Calculated properties

Compound, Case, Theory, Remark, "Energy cost of removal at the easiest site found, with any ligands abstracted from the surface [eV]"
"initially bare 4H-SiC(11-20), after adsorbing 0.9 O per nm²", "removal of one surface atom as Si(g), 1.07 nm² cell", rev-vdW-DF2//r2SCAN+rVV10, "not checked against measurements; a rebuilt layer, which a real surface needn't reach; an upper bound; this coverage is unstable against its neighbours, or a lower structure was missed", 7.33
"Ge(110), with one H on each top Ge atom, after replacing 2.2 H per nm² by Cl", "removal of one surface atom as GeCl2(g), 1.36 nm² cell", RPBE//r2SCAN+rVV10, not checked against measurements; an upper bound, 2.22
"(10-10) surface of GaN, capped with one OH per top-layer Ga and one H per top-layer N, after uptake of 2.0 HCl per nm²", "removal of one surface atom as NH3(g), surface area of 0.99 nm² per cell", rev-vdW-DF2//r2SCAN+rVV10, not checked against measurements; an upper bound, 0.36
"S-covered Si(100) at 1.7 S atoms/nm², starting from the clean p(2×2) buckled-dimer surface", "removal of one surface atom as Si(g), surface area of 1.18 nm² per cell", rev-vdW-DF2//r2SCAN+rVV10, not checked against measurements; an upper bound, 4.94